First-principles data

Crystal	Space group	System	Theory	Approx. Ni share of PDOS(EF) [%]	Approx. Al share of PDOS(EF) [%]	Approx. Ru share of PDOS(EF) [%]
nickel monoaluminide (NiAl)	Pm-3m, no. 221	randomly placed Ru atoms on Ni sites, c = 2.8/100 per lattice site, or 6% relative to Ni sites only	r2SCAN on PBEsol geometries	85	8	7